Calculated properties

r²SCAN predicts that Cd_{Ga}-O_{P} in zinc-blende GaP (q = 0, C3v) has a mean distance from O to 3 Ga neighbours (for the defect's O, 64-site cell, one k-point) of 2.071 Å and a net spin moment of 0 μB.

PBEsol at r2SCAN's lattice predicts that Ga_{As}-O_{As} in zinc-blende GaAs in F-43m (q = +1, point group C1) (remark: the ground state's spin is unsure; the cell may be too small) has a mean distance from O to 3 Ga neighbours (for the defect's O, 64-site cell, one k-point) of 1.991 Å.